Q: What does HSE06 hybrid DFT give for the cesium cadmium arsenide CsCd₄As₃ (P4/mmm)?
A: The calculated VBM–CBM gap is 0.82 eV.

Q: What does HSE06 hybrid DFT give for the barium beryllium nitride BaBe₂N₂ (I4/mcm)?
A: The calculated VBM–CBM gap is 2.34 eV.